Simulation summary

With rev-vdW-DF2//r2SCAN+rVV10, we obtain for the etch step (*NH)(*O)2SiF + HF(g) + NH3(g) → (*O)2SiF2···*NH2 + NH3(g) (HF adding across the Si-N back bond, with NH3 as the proton's relay; NH in place of one of the site's O neighbours) on hydroxylated α-cristobalite SiO₂(101) with 4.9 single silanols per nm² (1.63 nm² cell) (remark: not checked against measurements; a proton is already shared or passed in the adsorbed state) a co-adsorption energy of both molecules before reaction (negative if bound) of -1.55 eV.
With r2SCAN, we obtain for substitution of Si by B at the coincidence interface formed by the Si-terminated (111) surface of CoSi₂ and the (0001) surface of Ti (substituting on the most compressed Si site, one solute atom per 0.86 nm², matched at 7:12 surface cells, rotated by 10.9°, Ti strained by -2.2% and -2.2%) (remark: not checked against measurements; an idealized interface, with no sites tried inside the Ti; the partner has distorted; may depend strongly on the coverage; the host has moments that may be an artifact; the interface was relaxed in a higher electronic state) a segregation energy from a substitutional site in bulk CoSi2 (negative if bound) of -1.25 eV.
With HSE06-D3(BJ)//r2SCAN+rVV10, we obtain for the ligand transfer O* + COF2 → O-COF* + F*, which hands F to a top Mg atom (originally bonded to 5 O) on clean (100) surface of MgO (1.41 nm² cell) (remark: not checked against measurements) an adsorption energy before reaction (negative if bound) of -1.44 eV and a reaction energy (from the separated reactants to the product) of -0.75 eV.
Calculations on HCOOH(a) → COOH(a) + H(a) on the Ir(211) surface with a preadsorbed fluorine density of 12.8 atoms/nm² (1.09 nm² cell) with r2SCAN+rVV10//rev-vdW-DF2 (remark: not checked against measurements) yield a reaction energy (each species adsorbed separately) of 0.05 eV.